An Al-for-Si substitution complexed with a P-for-Si substitution in sinoite (N$_2$OSi$_2$) (charge +1, spin 1/2, about C1 symmetry, nucleus: N with 2 Si at 1.69 to 1.71 Å and 1 Al at 1.80 Å, 2.88 Å from the atom with the most spin) was studied in PBEsol on HSE06 geometries, where its isotropic ¹⁴N hyperfine coupling a equals 5.33 MHz, its axial ¹⁴N hyperfine coupling b (A∥ = a + 2b) equals 4.94 MHz, its quadrupole coupling eQVzz/h of ¹⁴N equals -0.82 MHz and its net spin on the atom (in its Voronoi cell) equals 0.103 electrons.

Within DFT (PBEsol), Al_Sc at the Al$_3$Sc(111)//Ru(0001) CSL interface (a single antisite atom per 0.87 nm², 3:13 in-plane cell ratio, misoriented by 16.1°, Ru strained 2.7%/2.7%) (remark: the same calculation in r2SCAN missed its lab check; an idealized interface, with no sites tried inside the Ru; the conductor would break within itself first) is found to have a Rice-Wang change in the work of separation per antisite atom (negative if embrittling) (antisite atom on the Ru fracture surface) of 0.58 eV.

the reaction Cu(hfac)(cod)* → Cu(CF3C(O)CC(CF3)O)(cod)* + H* on Al-terminated θ-CuAl2(001) precovered with 3.8 C2H5 per nm² (1.83 nm² cell, cod: 1,5-cyclooctadiene, hfac: hexafluoroacetylacetonate) was studied in optB88-vdW//rev-vdW-DF2 (remark: the same calculation in rev-vdW-DF2 missed its lab check on clean surfaces' barriers; the surface itself rearranges; the layer rearranges into a higher form than its reference, and a lower one may exist; it binds differently on the clean surface), where its energy of the transition state less that on the clean surface, both relative to the gas equals 1.14 eV.

Within HSE06 hybrid DFT, In on Hf's site next to interstitial H in monoclinic HfO2 (P21/c) (charge -1, spin 1/2, about C1 symmetry, nucleus: In with 7 O at 2.09 to 2.37 Å, part of the defect, 4.22 Å from the atom with the most spin) (remark: this charge is never the stable one; the isotropic part lacks core polarization) is found to have a principal ¹¹⁵In hyperfine value (smallest in size) of 5.20 MHz, a principal ¹¹⁵In hyperfine value (middle in size) of 5.31 MHz and a principal ¹¹⁵In hyperfine value (largest in size) of 5.80 MHz.

the elementary step Al(CH$_3$)$_3$Cl(ads) + Cu(ads) → Al(CH$_3$)$_2$Cl(ads) + Cu(CH$_3$)(ads) on η2-CuAl(001) (Al/Cu termination, axes b < c < a) was studied in harmonic transition-state theory on r2SCAN+rVV10//rev-vdW-DF2 (remark: the same calculation in rev-vdW-DF2 missed its lab check on barriers), where its log10 of the forward rate constant in s⁻¹ (200 °C, per site at unit coverages) equals 7.8, its log10 of the forward rate constant in s⁻¹ (300 °C, per site at unit coverages) equals 8.9, its log10 of the forward rate constant in s⁻¹ (400 °C, per site at unit coverages) equals 9.7 and its log10 of the backward rate constant in s⁻¹ (300 °C, per site at unit coverages) equals 0.0.

Ni$_{i}$ migration in W (Pm$\bar{3}$n, #223) was studied in optB86b-vdW on r2SCAN geometries (remark: not checked against measurements), where its solution energy at the highest saddle (against bulk Ni) equals 5.17 eV.

Within LAK ΔSCF on r2SCAN geometries, an O atom (neighbours In at 2.15 Å (which has 6 O), In at 2.17 Å (4 O), In at 2.18 Å (6 O), In at 2.24 Å (5 O); 2.6 Å from the defect) at an O vacancy with one H 2.1 Å away (charge -1; as H on metal; the missing O was bonded to 3 In; the metals nearest to the vacant site are In at 1.6 Å, In at 1.8 Å, In at 2.1 Å, In at 3.6 Å and In at 3.8 Å) in In$_2$O$_3$ in the amorphous state (remark: not checked against measurements; a learned potential made the glass; it may ionize in a larger cell; metals trap two of the electrons, and in HSE06 such forms are almost never as stable as charge +1; without the cell's charged background, about 0.2 eV higher per unit of positive charge) is found to have a core-level O 1s binding-energy shift (relative to its element's mean in the defect-free film) of 0.44 eV.

Within PBEsol on HSE06 geometries, a Si-for-Ga substitution complexed with a Si-for-Ga substitution in GaP (charge +1, spin 1/2, about C2v symmetry, nucleus: Ga with 4 P at 2.36 to 2.37 Å, 6.69 Å from the atom with the most spin, mean of 2 alike) (remark: the isotropic part lacks core polarization) is found to have an isotropic ⁶⁹Ga hyperfine coupling a of 12.8 MHz and an axial ⁶⁹Ga hyperfine coupling b (A∥ = a + 2b) of 0.17 MHz.

the reaction CH3* → CH2* + H* on Al-terminated γ-TiAl(110) precovered with 10.2 CH3 per nm² (1.37 nm² cell) was studied in harmonic transition-state theory on RPBE//rev-vdW-DF2 (remark: the surface itself rearranges; the layer rearranges into a lower form than its reference; the layer has a lower arrangement that the search missed; counts from the reactant's rearranged layer; the top may be too high, as its layer is in a higher form than the reactant's; may include a further rebuilding of the surface), where its log10 of the forward rate constant in s⁻¹ (200 °C) equals 7.3, its log10 of the forward rate constant in s⁻¹ (300 °C) equals 8.3, its log10 of the forward rate constant in s⁻¹ (400 °C) equals 9.0 and its log10 of the backward rate constant in s⁻¹ (300 °C, per site at unit coverages) equals 1.0.

Within LAK on r2SCAN geometries, 4H-SiC (P63mc) with a substitutional Ti concentration of 3.0×10²¹/cm³ (6.25% of C lattice sites) (periodic neutral impurity centers of C$_{1h}$ symmetry, pseudo-cubic site with a first shell of 4 Si, pristine r2SCAN lattice vectors, non-SOC calculation) (remark: not checked against measurements; the structure may be peculiar to so small a cell) is found to have a shift of the valence band edge on doping (aligned at the host's cores) of -0.265 eV, a spectral weight kept by the valence band edge of 73 % and a share of the valence band edge on Ti of 2.4 %.

Within binary-encounter-Bethe (BEB) theory on G0W0 levels//ωB97X-D3(BJ), gaseous AsClBr2 (name: dibromochloroarsine) (remark: not checked against measurements) is found to have an electron-impact ionization rate coefficient (Maxwellian electrons, kT = 2 eV) of 4.6e-16 m³/s, an electron-impact ionization rate coefficient (Maxwellian electrons, kT = 3 eV) of 3.9e-15 m³/s, an electron-impact ionization rate coefficient (Maxwellian electrons, kT = 5 eV) of 2.5e-14 m³/s and an electron-impact ionization rate coefficient (Maxwellian electrons, kT = 10 eV) of 1.2e-13 m³/s.

An O atom (bonded to 2 Ga and 1 Zn; 3.89 Å from the defect) at interstitial H (charge +1; as a hydroxyl; nearest metals Ga at 2.3 Å, Ga at 2.4 Å, Ga at 2.6 Å, Zn at 2.6 Å and Zn at 3.0 Å) in amorphous gallium zinc oxide with an atomic Ga:Zn ratio of 2:1 was studied in r2SCAN meta-GGA (remark: not checked against measurements; a learned potential made the glass; without the cell's charged background, about 0.2 eV higher per unit of positive charge; with the core hole its sign may differ), where its initial-state O 1s binding-energy shift (relative to its element's mean in the defect-free film) equals 0.21 eV and its initial-state O 1s binding-energy shift (relative to the same atom without the defect) equals 0.46 eV.

a lone Cr adatom on an octahedrally coordinated (1T) HfS$_2$ monolayer was studied in rev-vdW-DF2 (remark: the same calculation in r2SCAN+rVV10 missed its lab check on barriers; a closer site of lower spin may have been missed), where its hopping diffusion barrier in the easiest direction equals 0.644 eV.

a free-standing (010) film of 6 cation layers cut from polar orthorhombic (Pca21) Hf0.5Zr0.5O2 (polar axis c, Hf and Zr in alternate planes, 2×1 cell, bare, doped with 2 Gd for Hf and 1 O vacancy per 53 Å² cell, dopants in the middle layers) was studied in one-shot HSE06 on r2SCAN+rVV10 orbitals and geometries (remark: not checked against measurements; the doped film is only metastable; includes a rearrangement of a face), where its solution energy (taking up bixbyite Gd2O3 and giving off monoclinic HfO2) equals -0.154 eV per Gd.

P substituting for Si at the coincidence interface of tetragonal MoSi2(110) with Ti(0001) (one solute atom per 0.71 nm², matched at 4:9 surface cells, rotated by 0.1°, Ti strained by 2.8% and 2.5%) was studied in r2SCAN meta-GGA (remark: not checked against measurements; an idealized interface, with no sites tried inside the Ti; a lower structure may exist; a lower, rearranged form isn't counted; the conductor would break within itself first), where its free-surface segregation energy from a substitutional site in bulk MoSi2 (negative if bound) (solute on the MoSi2 fracture surface) equals -0.38 eV.

Within r2SCAN+rVV10, α-quartz SiO2(10-10) with 7.6 vicinal silanols per nm², after replacing 2.3 OH per nm² by Cl (1.31 nm² surface cell) (remark: from a provisional projection) is found to have a mean ICOHP of the intact back bonds to O before the modification (surface Si bonded to 1 Cl of the added atoms) of -8.96 eV and a mean ICOHP of the intact back bonds to O after the modification (surface Si bonded to 1 Cl of the added atoms) of -8.97 eV.